compound & system & method & remark & result \\
\hline
Ge-doped polar orthorhombic (Pca2_1) ZrO₂ with Ge on 6.25% of the cation sites and uncompensated vacancies on 1.56% of the O sites & stress-free, one quasi-random Zr30Ge2O63 cell & DFT (PBEsol) & not checked against measurements & ⟨ε^S⟩, static relative permittivity 29.2; mean high-frequency relative permittivity 5.54; static relative permittivity εr along the long axis a at constant strain 27.4; static dielectric constant along b at fixed strain 29.7; clamped static relative permittivity along the polar axis c 30.6 \\
perovskite SrTiO₃ with 2 La substituting for Sr and 1 Sr vacancy per 4 formula units & lowest arrangement found, stress-free, space group Amm2, pseudocubic axes a ≤ b ≤ c, single domain at 0 K and fixed strain & r²SCAN+rVV10 with PBEsol's Born charges and ε∞ & this method missed its lab check; a very soft mode makes the permittivity uncertain along one axis; the cell is polar, so this may be a frozen ferroelectric's response; omits the quantum motion that keeps real SrTiO3 non-polar & mean static relative permittivity 210; static dielectric constant ε0 in the a direction 371; static εr along b 120; static permittivity εc 139 \\
Ca-doped m-Hf₀.₅Zr₀.₅O₂ (P21/c), 3.12 cat% Ca, with 1.56% compensating O vacancies & clamped to the polar phase's (001) plane at -1% biaxial strain, in its own lowest orientation, one quasi-random Zr16Hf15CaO63 cell & DFT (r2SCAN) & not checked against measurements & ⟨ε^S⟩, static relative permittivity 18.2; static ε^S33 in the film frame, long axis along the normal and twofold axis in the plane 15.6; mean high-frequency relative permittivity 4.67; minimum principal static dielectric constant (clamped, constant strain) 15.2; intermediate principal static κ at fixed strain 19.5; largest eigenvalue of the static dielectric tensor at fixed strain 19.9 \\
tetragonal ZrO₂ in P42/nmc with Al at 6.25% and Ge at 3.12% of the cation sites and O vacancies at 1.56% of the O sites for charge neutrality & stress-free, one quasi-random Zr29Al2GeO63 cell & DFT (PBEsol) & the same calculation in r2SCAN+rVV10 missed its lab check; the tetragonal cell is distorted, and is tetragonal only on average & ⟨ε^S⟩, static relative permittivity 40.1; minimum principal static dielectric constant (clamped, constant strain) 22.3; intermediate principal static κ at fixed strain 40.2; largest eigenvalue of the static dielectric tensor at fixed strain 57.7 \\
Sr-doped m-HfO₂ (P21/c), 3.12 cat% Sr, with 1.56% compensating O vacancies & clamped to the polar phase's (111) plane at -1% biaxial strain, in its own lowest orientation, one quasi-random Hf31SrO63 cell & DFT-LDA & not checked against measurements; the monoclinic phase is strongly distorted & ⟨ε^S⟩, static relative permittivity 22.0; static permittivity normal to the film at fixed strain, with its long axis at about 55° to the film's normal, its twofold axis at about 55° to the film's normal and the normal within its acute angle 20.8; mean high-frequency relative permittivity 4.92; minimum principal static dielectric constant (clamped, constant strain) 15.8; intermediate principal static κ at fixed strain 21.2; largest eigenvalue of the static dielectric tensor at fixed strain 28.9 \\
polar o-Hf₀.₅Zr₀.₅O₂ with 12.5% of the cations replaced by Dy and 3.12% of the O sites left vacant as compensation & stress-free, one quasi-random Hf14Zr14Dy4O62 cell & DFT-LDA & - & ⟨ε^S⟩, static relative permittivity 24.8; static relative permittivity εr along the long axis a at constant strain 20.9; static dielectric constant along b at fixed strain 24.9; clamped static relative permittivity along the polar axis c 28.6 \\
anatase TiO₂:Nd,H (1 Nd replacing Ti, 1 interstitial H, 8-formula-unit cell) & lowest arrangement found, stress-free, space group P1, the ideal anatase cell's axes a ≤ b, single domain at 0 K and fixed strain & r²SCAN+rVV10 with PBEsol's Born charges and ε∞ & this method missed its lab check; the cell is polar, so this may be a frozen ferroelectric's response & mean static relative permittivity 36.3; static dielectric constant ε0 in the a direction 50.6; static εr along b 33.1; static permittivity εc 25.3 \\
Hf₀.₅Zr₀.₅O₂, tetragonal, S.G. P42/nmc, 6.25% of cation sites occupied by Ge & clamped to the polar phase's (001) plane at 0% biaxial strain, in its own lowest orientation, one quasi-random Hf15Zr15Ge2O64 cell & DFT (r2SCAN) & the same calculation in r2SCAN+rVV10 missed its lab check; the tetragonal cell is distorted, and is tetragonal only on average; functionals disagree widely & ⟨ε^S⟩, static relative permittivity 61.3; static permittivity normal to the film at fixed strain, with its fourfold axis in the film's plane 68.4; minimum principal static dielectric constant (clamped, constant strain) 18.6; intermediate principal static κ at fixed strain 35.6; largest eigenvalue of the static dielectric tensor at fixed strain 129.7 \\